First-principles data

Ta2IrNi8 (C2/m); optPBE-vdW; density of electronic states g(E) within roughly 0.4 eV on either side of the Fermi level: 0.999 states/eV per atom
hexagonal Nb2VMn3 (P63/mmc, no. 194), parallel spins; r²SCAN; density of electronic states g(E) within roughly 0.4 eV on either side of the Fermi level: 0.875 states/eV per atom; spin polarization ratio near the Fermi energy: 24.58 %
orthorhombic ordered Sn0.5Ge0.5AlP2 (Amm2, no. 38), Amm2 site ordering, fraction of unlike pairs = 100%; r²SCAN; density of electronic states g(E) within roughly 0.4 eV on either side of the Fermi level: 0.219 states/eV per atom; relative energy vs. Fmm2 ordering: 8.791 meV atom⁻¹
CrRh2Pb (I4/mmm), +2% biaxial strain in the (001) plane; TM; density of electronic states g(E) within roughly 0.4 eV on either side of the Fermi level: 0.636 states/eV per atom; maximum local spin moment: 3.084 Bohr magnetons
monoclinic HfTa2W8 (C2/m, no. 12), under uniaxial strain of -0.75% in the [001] direction; PBEsol; density of electronic states g(E) within roughly 0.4 eV on either side of the Fermi level: 0.512 states/eV per atom; strain-induced change in total energy: 0.770 meV atom⁻¹; uniaxial normal stress (compression negative): -2.080 GPa
Sc2Fe2CSn2 (C2/m), spins ferromagnetic; MVS; density of electronic states g(E) within roughly 0.4 eV on either side of the Fermi level: 0.415 states/eV per atom; spin polarization ratio near the Fermi energy: -23.61 %; maximum local spin moment: 2.810 Bohr magnetons
monoclinic In4Al2NSb5 (Pm, no. 6); PBEsol+D3(BJ); density of electronic states g(E) within roughly 0.4 eV on either side of the Fermi level: 0.168 states/eV per atom
SnHg5Se5Te (P2/m), at 3 GPa; PBEsol; density of electronic states g(E) within roughly 0.4 eV on either side of the Fermi level: 0.332 states/eV per atom